First-principles data

We ran r²SCAN+U on La2MnHfO6 (P2_1/c, #14) and found that its formation energy from the elements is -3.51 eV atom⁻¹. When TiCu5In2 (P4/mmm, #123) is calculated with r2SCAN, the formation energy from the elements is -0.04 eV atom⁻¹. When SrZnO2 (Pnma) is calculated with HSEsol, the formation energy from the elements is -2.24 eV atom⁻¹. We ran r2SCAN on CaYO2 (R-3m) and found that its formation energy from the elements is -3.12 eV atom⁻¹. We ran r2SCAN on MgZn4Al6TiO16 (R-3m, #166) and found that its formation energy from the elements is -2.85 eV atom⁻¹. When Ca3Al2O6 (I4/mmm, #139) is calculated with r2SCAN, the formation energy from the elements is -3.25 eV atom⁻¹. In the lab, Ca3Al2O6 (amorphous) shows a formation enthalpy of -848 kcal/mol (298 K, glass). We ran HSE06 on double perovskite Ca3WO6 and found that its formation energy from the elements is -2.85 eV atom⁻¹. Experimentally, it has a formation enthalpy of -2933 kJ/mol (298 K). We ran r2SCAN on GaS (R3m) and found that its formation energy from the elements is -0.78 eV atom⁻¹. As measured, GaS (P63/mmc) has a formation enthalpy of -46.4 kcal/mol, or -1.01 eV/atom (298 K, combustion calorimetry). When cubic LaCuO3 is calculated with r²SCAN+U, the formation energy from the elements is -2.25 eV atom⁻¹. We ran r2SCAN on LiCo3B2 (P6/mmm) and found that its formation energy from the elements is -0.08 eV atom⁻¹. We ran r²SCAN+rVV10 on BiIn2O3ClF2 (Pbcm, #57) and found that its formation energy from the elements is -2.04 eV atom⁻¹. We ran r2SCAN on PtIrO4 (Cmmm, #65) and found that its formation energy from the elements is -0.76 eV atom⁻¹. When Rb11Hg(COS)(OCN)11 (P1, #1) is calculated with r²SCANh, the formation energy from the elements is -0.99 eV atom⁻¹. We ran HSE06 on GaCrMo2O8 (Immm, #71) and found that its formation energy from the elements is -1.98 eV atom⁻¹. When Hf2RuPdAs2 (I-42d) is calculated with r2SCAN, the formation energy from the elements is -0.83 eV atom⁻¹. We ran r²SCAN+rVV10 on LaYO2(CN2) (P2_1/c, #14) and found that its formation energy from the elements is -2.38 eV atom⁻¹.